Calculated properties

[PET-OMat-S (machine-learned potential)] Ta2WNb2 in I4mm: mean atomic volume = 17.8 Å3/atom